{"compound": "UAl2", "space_group": "Fd-3m", "method": "GGA-PBEsol", "DOS within ~0.4 eV of EF [states/eV per atom]": 1.806, "spin polarisation near the Fermi level [%]": 41.55, "maximum atom-resolved spin moment [μB]": 1.948}
{"compound": "monoclinic Cs4O5Sb2", "space_group": "Cm, no. 8", "method": "SCAN+rVV10", "remark": "doubtful: it includes the strain energy of another functional's geometry", "E_f [eV per atom]": -1.71}
{"compound": "rhombohedral AgAlAu4Mg2", "space_group": "R-3m, no. 166", "system": "(11-20) facet, 11.4 Å film", "method": "HSE", "DOS within ~0.2 eV of EF [states/eV per atom]": 0.263}
{"compound": "monoclinic As2Ge3P", "space_group": "C2/m, no. 12", "system": "atomically thin sheet, 1 layer", "method": "rVV10", "harmonic mean of the directional hole effective masses [m_e]": 1.204}
{"compound": "hexagonal Au2InSr", "space_group": "P63/mmc, no. 194", "system": "neutral H at an interstitial site (H_i), 32-atom cell", "method": "r²SCAN", "greatest distance moved by any host atom [angstrom]": 0.074}
{"compound": "MnPtSe4", "space_group": "P2/m", "method": "rev-vdW-DF2", "compression modulus [GPa]": 44}
{"compound": "half-Heusler BiPdYb", "method": "BLYP", "DOS within ~0.2 eV of EF [states/eV per atom]": 0.783, "mean Fermi speed [10⁵ m/s]": 4.175}
{"compound": "monoclinic Al3AsP2S3Zn3", "space_group": "Cm, no. 8", "method": "HSE", "remark": "doubtful: it includes the strain energy of another functional's geometry", "ZnAlAsS–ZnAlPS mixing energy (R3m endmembers as reference) [meV/atom]": 0.599}
{"compound": "hexagonal AuIn3Rh2Y3", "space_group": "P-62m, no. 189", "method": "HSE", "remark": "doubtful: it includes the strain energy of another functional's geometry", "E_f [eV per atom]": -0.88}
{"compound": "tetragonal Cd2PoSe", "space_group": "I-42d, no. 122", "method": "r²SCAN", "C33 [GPa]": 52.58, "C44 [GPa]": 19.39, "Poisson's ratio (Voigt–Reuss–Hill average)": 0.359, "polycrystalline P-wave velocity [km s⁻¹]": 3.066, "S-wave velocity of the polycrystalline material [km s⁻¹]": 1.437, "Debye temperature (elastic) [K]": 149.7}
{"compound": "tetragonal CuSb3Ta2", "space_group": "P-4m2, no. 115", "method": "r²SCAN", "DOS within ~0.4 eV of EF [states/eV per atom]": 0.497}
{"compound": "tetragonal rubidium silver bismuth chloride", "space_group": "I4/m, no. 87", "system": "(100) facet, 7.3 Å film", "method": "r²SCAN", "ionization potential (IP) [eV]": 6.57}
{"compound": "orthorhombic ordered Ga0.75Al0.25P0.25As0.75", "space_group": "Pmm2, no. 25", "system": "Ga-site Cd (Cd_Ga) (next to 3 As and 1 P), 1 in 12", "method": "PET-OMAD-S (machine-learned potential)", "substitution energy [eV]": 0.98}
{"compound": "tetragonal ordered Ba0.25Ca0.75Se", "space_group": "P4/mmm, no. 123", "system": "(110) facet, 6.1 Å film", "method": "HSEsol", "ionization potential (IP) [eV]": 4.93}
{"compound": "hexagonal Fe2Mo", "space_group": "P63/mmc, no. 194", "method": "HSE", "magnetization M [μB/atom]": 1.91}
{"compound": "orthorhombic Ba2F2Na2SSe", "space_group": "Imma, no. 74", "method": "HSE", "mean S–neighbor distance (4 nearest neighbors) [angstrom]": 2.780}
{"compound": "La3Pt4Ge4", "space_group": "Immm", "method": "r²SCAN", "lattice parameter a [angstrom]": 4.316, "lattice parameter b [angstrom]": 4.366, "c [angstrom]": 24.99}
{"compound": "MgZn6Se5Te2", "space_group": "R3m", "system": "neutral Zn vacancy (site 2 of 6), 42-atom cell, from the pure elements", "method": "r²SCAN", "E_f [eV]": 2.10}
{"compound": "tetragonal CoIr8", "space_group": "I4/mmm, no. 139", "system": "(110) facet, 11.4 Å film", "method": "r²SCAN+rVV10", "remark": "doubtful: it includes the strain energy of another functional's geometry", "surface energy per unit area [J/m^2]": 3.52}
{"compound": "Mg2Cd2S3Se", "space_group": "R3m", "system": "Au substituting for Cd (next to 1 S and 3 Se), 1 in 8", "method": "r²SCAN", "lattice parameter a [angstrom]": 4.099, "c [angstrom]": 40.64, "average distance from the impurity site to the 4 nearest atoms [angstrom]": 2.559, "relative change in mean atomic volume [%]": -0.854}
{"compound": "LaAg2Al2", "space_group": "P4/nmm", "system": "(100) surface, 11.0 Å film", "method": "r²SCAN", "work function φ [eV]": 3.79}
{"compound": "Ge8SeS3Te4", "system": "sheet", "method": "r²SCAN", "remark": "doubtful: it includes the strain energy of another functional's geometry", "ΔE_mix vs. isostructural 2D Ge2SeTe and 2D Ge2STe [meV/atom]": -0.577}
{"compound": "Pt3Al", "space_group": "P4/mbm", "system": "Au substituting for Al, 1 in 8", "method": "r²SCAN", "substitution energy [eV]": 3.84}
{"compound": "LaSbO4", "space_group": "I41/a", "system": "(001) surface, 8.7 Å film", "method": "optB88-vdW", "remark": "doubtful: it includes the strain energy of another functional's geometry", "surface energy per unit area [J/m^2]": 1.05}
{"compound": "Fe2Pd5Au", "space_group": "Pbam", "system": "neutral Pd vacancy (site 1 of 3), 32-atom cell, from the pure elements", "method": "r²SCAN", "E_f [eV]": 1.49}
{"compound": "cubic F6MgMnTl2", "space_group": "Fm-3m, no. 225", "method": "r²SCAN", "lattice parameter a [angstrom]": 8.307}
{"compound": "Cs4K4TeSe3", "space_group": "I4mm", "method": "r²SCAN", "compression modulus [GPa]": 15}
{"compound": "GeSi2", "space_group": "Amm2", "system": "neutral Si vacancy (site 4 of 4), 36-atom cell", "method": "vdW-DF-C09", "calculated energy of the lowest unoccupied state relative to the highest occupied state [eV]": 0.000}
{"compound": "Hf3ZrIn3", "space_group": "P63/m", "method": "HSE", "remark": "doubtful: it includes the strain energy of another functional's geometry", "E_f [eV per atom]": -0.19}
{"compound": "YHf5In8", "space_group": "Cmmm", "system": "close pair", "method": "r²SCAN", "remark": "doubtful: the result may have an error that comes from the set-up or the analysis", "pair binding energy (negative = bound) [eV]": -0.200}
{"compound": "tetragonal HfMgPt2Sb2", "space_group": "I-42d, no. 122", "method": "r²SCAN", "lattice parameter a [angstrom]": 6.324, "c [angstrom]": 12.69, "density ρ [g/cm3]": 10.95, "mean nearest-neighbor separation [angstrom]": 2.721, "mean Sb–neighbor distance (10 nearest neighbors) [angstrom]": 2.997}
{"compound": "rutile titanium(IV) oxide", "system": "O-site Br (Br_O), 12.5% Br", "method": "HISS", "calculated energy of the lowest unoccupied state relative to the highest occupied state [eV]": 1.667, "total spin moment per cell [μB]": 1, "maximum atom-resolved spin moment [μB]": 0.348}